Simulation summary

When Mn2Ga2S5 (P-3m1, no. 164) is calculated with Boltzmann equation in r²SCAN+rVV10 (remark: without scattering by spins), the r2SCAN+rVV10 anisotropy ratio (max/min) of the lattice thermal conductivity at 300 K is 6.1, the lattice contribution to the thermal conductivity along the least conducting axis at 300 K, calculated by solving the BTE with the r²SCAN functional is 1.14 W/m-K and the direction-averaged lattice contribution to the thermal conductivity at 300 K from Boltzmann transport theory at the r2SCAN level is 5.03 W/m-K.
When CdZnSn2Sb4 (I-4, no. 82) is calculated with Boltzmann equation in r²SCAN+rVV10 (remark: without scattering by electrons), the r2SCAN+rVV10 anisotropy ratio (max/min) of the lattice thermal conductivity at 300 K is 1, the lowest directional κ_L at 300 K (r2SCAN+vdW) is 7.00 W/m-K and the direction-averaged lattice contribution to the thermal conductivity at 300 K from Boltzmann transport theory at the r2SCAN level is 7.20 W/m-K.